With optB88-vdW, we obtain for a monoclinic TaNb2Al9(110) slab [C2/m] (10.5 Å film) (remark: doubtful: it includes the strain energy of another functional's geometry) a specific surface energy of 2.16 J/m^2.
Calculations on the (11-20) surface of GaBP2 [P3m1] (3.5 Å film) with MS0 yield a theoretical energy gap of 1.70 eV.
Calculations on tetragonal ordered Mg0.5Cd0.5Se [I-42d] with DFT-HSE06 yield a cell volume per atom of 27.6 Å³ per atom.
Calculations on Na3HClF [C2/m] with HSEsol (remark: doubtful: the cell and its end members may not have kept one structure) yield a Na3HF2–Na3HCl2 mixing energy (P-3m1 endmembers as reference) of 55.91 meV atom⁻¹.